Calculated properties

With HSE06 hybrid DFT, we obtain for the point defect N_Si (site 3 of 3) in orthorhombic barium disilicide (1/16 substitution) (remark: doubtful) a total spin magnetic moment of the cell of 0.000 Bohr magnetons and a largest atomic spin magnetic moment of 0.000 Bohr magnetons.
Calculations on N substituting for C (site 3 of 6) in TiSiC2 in P3m1 (16.7% N) with RPBE (remark: doubtful) yield a total spin magnetic moment of the cell of 0.222 Bohr magnetons and a largest atomic spin magnetic moment of 0.100 Bohr magnetons.
With SCAN, we obtain for the point defect N_O (site 3 of 5) in Li2H2SeO5 in P21 (5% N doping) a total spin magnetic moment of the cell of 1 Bohr magnetons and a largest atomic spin magnetic moment of 0.596 Bohr magnetons.
With revPBE, we obtain for Cu substituting for Mg (site 1 of 3) in Mg5Zn2O7 in C2/m (20% Cu) a total spin magnetic moment of the cell of 1 Bohr magnetons and a largest atomic spin magnetic moment of 0.599 Bohr magnetons.
Calculations on the point defect P_Se (site 3 of 3) in titanium tin selenide (TiSn2Se6) in P-3m1 (1/24 substitution) with LDA+U (remark: doubtful: it relaxed to a cell whose proportions differ from the given one's by over 8%) yield a total spin magnetic moment of the cell of 0.555 Bohr magnetons and a largest atomic spin magnetic moment of 0.051 Bohr magnetons.
Calculations on the neutral point defect V_As in ordered GaAs0.75P0.25 in P-43m (32-atom simulation cell) with PBEsol+D3 (remark: doubtful) yield a total spin magnetic moment of the cell of 0.124 Bohr magnetons and a largest atomic spin magnetic moment of 0.007 Bohr magnetons.
Calculations on a neutral Ta interstitial in Li3TaO4 in Pmn21 (32-atom cell) with RPBE yield a total spin magnetic moment of the cell of 1 Bohr magnetons and a largest atomic spin magnetic moment of 0.370 Bohr magnetons.
Calculations on the neutral point defect V_Si in ordered Ge1.5Si1.5N4 in P-6 (42-atom simulation cell) with r²SCAN+D3(BJ)-ATM yield a total spin magnetic moment of the cell of 4 Bohr magnetons and a largest atomic spin magnetic moment of 0.706 Bohr magnetons.
Calculations on the point defect Ge_P (next to 2 Cd and 2 Ta) in cadmium gallium tantalum phosphide (Cd2GaTaP4) in Pmm2 (1/16 substitution) with r²SCAN+rVV10 (remark: doubtful) yield a total spin magnetic moment of the cell of 1 Bohr magnetons.
With DFT-LDA, we obtain for the point defect Nb_Ta in cubic Laves phase TaCo2 (1/8 substitution) (remark: doubtful) a total spin magnetic moment of the cell of 0.002 Bohr magnetons.
Calculations on the neutral point defect Sn_i in cesium hexaiodostannate in Fm-3m (36-atom simulation cell) with DFT (PBE) (remark: doubtful) yield a total spin magnetic moment of the cell of 0.489 Bohr magnetons and a largest atomic spin magnetic moment of 0.065 Bohr magnetons.
Calculations on the point defect Hg_Na in NaNCO in R3m (1/8 substitution) with DFT-LDA (remark: doubtful: the moment doesn't fit the electron count, so bands are partly filled on this k-mesh) yield a total spin magnetic moment of the cell of 0.875 Bohr magnetons and a largest atomic spin magnetic moment of 0.185 Bohr magnetons.